{"formula": "3C-SiC", "case": "F on the C site (F_C), 3C polytype, charge +2, spin 1/2, about C3v symmetry, nucleus: C with 4 Si at 1.87 to 1.89 Å, 4.53 Å from the atom with the most spin, mean of 3 alike", "xc": "PBEsol on HSE06 geometries", "remark": "probably depends on the cell's size", "isotropic ¹³C hyperfine coupling a [MHz]": 16.5, "axial ¹³C hyperfine coupling b (A∥ = a + 2b) [MHz]": 0.25, "net spin on the atom (in its Voronoi cell) [electrons]": 0.005}